DFT results

When a surface Cu atom (bonded to 9 Cu, and to Br of the adsorbate; level with the adsorbate-free surface's top heavy atom; one of 4 alike) beside reacted BBr3 (split into BBr2 (on Cu) and Br (on Cu)) on bare Cu(111) surface (coverage 1.14 per nm²) is calculated with PBEsol ΔSCF on r2SCAN+rVV10 geometries (remark: its lab check passed, but had no case like this; other products may be lower), the Cu 2p3/2 core-electron binding energy (CEBE) from E_F on a scale anchored to one measured line is 932.61 eV and the E_B(Cu 2p3/2) − E_B(substrate Cu 2p3/2) is -0.21 eV.
We ran r2SCAN+rVV10//rev-vdW-DF2 on the reaction SiHCl* → SiCl* + H* on Si-terminated NbSi2(10-12) (remark: the same calculation in rev-vdW-DF2 missed its lab check) and found that its forward barrier E_a,fwd, referenced to the adsorbed reactant is 0.04 eV.
When one H2O molecule in amorphous Al2SiO5 network (at one cell's bottleneck, centred 1.8 Å from the nearest atom of the undisturbed glass, closest contact H to O 1.56 Å) is calculated with transition-state theory on r2SCAN+rVV10 (remark: not checked against measurements; a learned potential made the glass; bonds of the glass change; may hold only below about 10^-7 Pa; for the intact gas, which may also react with the glass; uncertain by an order of magnitude or more; a real film may be far more permeable), the log10 P at 25 °C for that cell (dilute-gas permeability P in mol/(m·s·Pa)) is -29.5.
When an O atom (neighbours Ga at 1.87 Å (which has 4 O), Zn at 2.09 Å (3 O), In at 2.09 Å (6 O); 3.26 Å from the defect) at an O vacancy (charge 0; the missing O was bonded to 2 Ga and 1 Zn; nearest metals Ga at 2.3 Å, Zn at 2.7 Å, Ga at 3.1 Å, Ga at 3.2 Å and Zn at 3.5 Å) in amorphous form of InGaZnO4 is calculated with r²SCAN (remark: not checked against measurements; a learned potential made the glass; includes a lasting rearrangement of the glass; with the core hole its sign may differ), the initial-state chemical shift of the O 1s binding energy from its mean in the defect-free film is 0.05 eV and the change in the atom's initial-state O 1s binding energy on introducing the defect is -0.74 eV.
When an O atom (bonded to 1 In and 2 Ga; 3.01 Å from the defect) at an O vacancy holding one H (charge +1; as H on metal; the missing O was bonded to 2 Ga and 1 Zn; nearest metals Ga at 1.7 Å, Zn at 1.9 Å, Ga at 2.1 Å, Ga at 2.9 Å and In at 3.5 Å) in amorphous In-Ga-Zn oxide (In:Ga:Zn = 1:3:2) is calculated with HSE06 on r2SCAN geometries (remark: such values missed their lab check; a learned potential made the glass), the C_Q (e²qQ/h) of ¹⁷O is 5.27 MHz.
We ran HSE06 ΔSCF on r2SCAN geometries on an interstitial H atom paired with an In monovacancy in CuAu-I ordered GaInAs2 (space group P-4m2) (In and Ga in alternate (001) planes (the real alloy is mostly random), charge -2, atom: Ga with 4 As at 2.44 to 2.52 Å, 4.1 Å from the defect) (remark: such values missed their lab check, which had only other elements; one k-point can split like atoms by about 0.3 eV) and found that its Ga 2p BE shift vs. pristine crystal is -0.59 eV.
We ran optB88-vdW//r2SCAN+rVV10 on the reaction Cl* + SiHCl3 → H* + SiCl4 on silicon (100) surface, 2×1 dimer reconstruction, with one chlorine atom on each dimer atom (1.18 nm² cell) (remark: r2SCAN+rVV10 missed its lab check on barriers) and found that its surface reaction barrier starting from the adsorbed state is 1.90 eV and its E_TS − E(separated reactants) is 1.53 eV.
When the reaction of adsorbed RuF2 with adsorbed H to form adsorbed RuF and adsorbed HF on the (110) surface of CsCl-structured RuSi terminated by both Ru and Si is calculated with RPBE//rev-vdW-DF2 (remark: this method puts whole depositions too far uphill), the reaction energy relative to isolated adsorbed species, without coadsorbate interactions is -0.37 eV.
We ran transition-state theory on optB88-vdW//r2SCAN+rVV10 on Si2Cl6 adsorbed on a full inhibitor layer of (dimethylamino)trimethylsilane (bound by SiMe3(NMe2) + H* → SiC3H9* + C2H7N; 2.8 per nm²) on a-SiO2 with an OH site density of 4.1 sites/nm² (1.45 nm² cell) (remark: not checked against measurements; one patch of a glass that a learned potential made; the slab has a lower form; with estimated vibrations) and found that its log10 of the rate coefficient for molecular desorption in s⁻¹ at 250 °C is 11.2 and its log10 of the rate coefficient for molecular desorption in s⁻¹ at 400 °C is 12.5.
When the gas-phase dissociative electron attachment e⁻ + Se(OMe) → Se + OCH3⁻ is calculated with CCSD(T)//ωB97X-D3(BJ) (remark: not checked against measurements), the thermochemical onset at 0 K is 0.83 eV.
We ran CCSD(T)//ωB97X-D3(BJ) on the gas-phase dissociative electron attachment e⁻ + AsH2(OSiMe3) → AsH(OSiMe3)⁻ + H (remark: not checked against measurements) and found that its thermochemical onset at 0 K is 1.74 eV.
We ran ωB97X-D3(BJ) on the reaction of TiBr4 with HI to form TiBr3I and HBr in the gas phase and found that its Ti-I distance (new bond, first product) is 2.49 Å, its Mayer bond order between the newly bonded Ti and I atoms in the first product is 1.33, its partial atomic charge (Hirshfeld) on Ti in product 1 is 0.27 e, its H-Br bond length in the second product (bond formed by the reaction) is 1.42 Å and its Mayer bond order of the new H-Br bond in the second product is 0.99.
We ran rev-vdW-DF2 on r2SCAN+rVV10 geometries on the reaction B-N + HF → B-F + H-N of one molecule with one B-N bond in amorphous SiBCN network in which 8% of the atoms are hydrogen (simulation cell Si28B24N54C8H10) (at the bond with the lowest transition state found) (remark: barely checked against measurements; the glass is a bond-switching model; this glass's gap and easiest reactions may be those of defects; probably about 0.2 eV too low, to judge by coupled cluster on molecules; the molecule may have easier ways to react; the attacked bond doesn't fully break) and found that its E_a (from the molecule's lowest state next to the bond) is 0.18 eV.
When gaseous RuFCl (name: chlorofluororuthenium) is calculated with ωB97M-V//ωB97X-D3(BJ), the Ru 4d weight in the excess-electron MO of the relaxed anion is 51 %, the Ru 5s weight in the excess-electron MO of the relaxed anion is 43 % and the r_rms (added-electron orbital, anion at its optimized geometry) is 1.6 Å.
We ran PBE0-D3(BJ) on r2SCAN+rVV10 geometries on the reaction Si-O + NH3 → Si-NH2 + H-O of one molecule with one Si-O bond in amorphous Si2N2O (at one 1.67 Å bond picked for a low product, with the attacked Si bonded to 2 O and 2 N, and the leaving O to 2 Si at an angle of 89° to the bond) (remark: a learned potential made the glass) and found that its calculated gamma-point energy gap of the simulation cell before exposure to the molecule is 4.96 eV, its calculated reactant-state energy gap of the cell at the Gamma point (molecule alongside) is 5.04 eV and its calculated E_g (supercell, Γ, product state) is 4.99 eV.
When CH3OH adsorbed on Ir(211) precovered with 1.6 hfac per nm² (1.82 nm² cell, hfac: hexafluoroacetylacetonate) is calculated with r2SCAN+rVV10//rev-vdW-DF2 (remark: the same calculation in rev-vdW-DF2 missed its lab check on clean surfaces), the adsorption energy E_ads (negative = bound) is -1.56 eV.